Simulation summary

Formula & Space group & System & Theory & Remark & Result \\
\hline
NaLiCdO₂ & P3m1, no. 156 & - & DFT-PBEsol & - & formation enthalpy -1.4 eV/atom \\
BaScAgSe₃ & Cmcm, no. 63 & - & PET-MAD-S 1.6 (machine-learned potential) & - & V/N 25 A^3/atom \\
Ga2AlSb3 & I-4m2 & +2.4% uniaxial strain along [100] & DFT-PBEsol & - & strain energy per atom 3.851 meV/atom; longitudinal stress in uniaxial tension (+) or compression (−) 1.799 GPa \\
LiFe2SiP & I4mm & - & SevenNet-l3i5 (machine-learned potential) & - & K_0 153 GPa \\
Pt₃Zn & P4/mmm, no. 123 & - & DFT-PBEsol & - & N(E) within ~0.2 eV of E_F 0.963 states/eV per atom; mean magnitude of the group velocity on the Fermi surface 4.055 10⁵ m/s; Drude plasma energy ħω_p averaged over directions 6.725 eV; in-plane Drude plasma frequency 7.484 eV; Drude plasma energy ħω_p along the c axis 4.861 eV; orientation-averaged ρλ product 7.142 10⁻¹⁶ Ω m² \\
HgSnSe & P3m1, no. 156 & - & RPA@r²SCAN & - & formation enthalpy -0.2 eV/atom \\
MgCd3SeTe3 & Pmm2 & +1% uniaxial strain along [010] & DFT-PBEsol & without LO-TO splitting & top zone-centre optical mode 260 cm⁻¹ \\
Mo₆BGe₂ & P3̄1m, no. 162 & - & DFT-HSE06 & - & K_0 161 GPa \\